DFT results

crystal  symmetry  system  functional  remark  magnetic moment [μB per atom]
Ni2CoRu5  I4/mmm  at 16 GPa  optB88-vdW  -  0.2
ZrMnLi2Se4  P2/m  spins ferromagnetic  SOGGA  -  0.6
Mn2YP2  I4/mmm  -  GGA-PBEsol  -  0.3
CrSr2O3H  Immm  -  GGA-PBEsol  not the ground state  0.4
VWNb2O8  Cmmm  -  PBEsol+SOC  not the ground state  0.2
CoIrSc2  P4/mmm  P4/mmm order with 33% unlike pairs  optPBE-vdW  -  0.1
PdMnSeS3  Cm  +0.8% uniaxial strain along [010]  r²SCAN+rVV10  -  0.5
AuHgNi10  C2/m  +2.25% shear strain between [010] and [100]  HSE06  doubtful: the cells may be in different spin or electronic states, so their differences needn't come from the stated change  0.8
FeCo8  I4/mmm  -2% uniaxial strain along [110]  HSE06  -  2.0
Ni2GeO4  Fd-3m  +3% uniaxial strain along [110], other dimensions held  vdW-DF2  -  0.6
NiCr5S8  P2/m  -  HSE06  doubtful  1.0
MoBaSe3  P6_3/mmc  at 2 GPa  GGA-PBEsol  -  0.3
Mn3Ir  I4/mmm  -  r²SCAN  doubtful  0.9
Sn2AuNi9  P4/mmm  -  r²SCAN+SOC  -  0.2
CuMn5Ge2  Amm2  -2% uniaxial strain along [010]  r²SCAN  -  2.2
FeCoPd4Ni10  C2/m  -  BEEF-vdW  -  0.7